Computed values

Within HSE06 at r2SCAN's lattice, the C_i–Ga_Si center in Si (charge 0, C2v symmetry, local vibrational mode: the 2nd highest of 2, mainly a stretch of Ga-C) is found to have a harmonic vibrational frequency (64-site supercell, single k-point) of 662 cm-1. Within r²SCAN, an H atom (neighbours Zn at 1.78 Å (which has 4 O), Zn at 1.80 Å (4 O); nearest O at 2.46 and 2.51 Å) with the most spin in its sphere at interstitial H (charge 0; as H on metal; nearest metals Zn at 1.8 Å, Zn at 1.8 Å, Zn at 2.5 Å, Zn at 2.6 Å and Ga at 2.8 Å) in a-InGaZnO4 (low density, 5.53 g/cc) (remark: a learned potential made the glass; the structure isn't a minimum in HSE06; this form is never the stable one in HSE06) is found to have an A_iso(¹H) of 746 MHz, a principal hyperfine parameter Aii of ¹H (smallest in magnitude) of 745 MHz, a principal ¹H hyperfine coupling constant of intermediate magnitude of 747 MHz and a largest-magnitude eigenvalue of the ¹H hyperfine matrix of 748 MHz.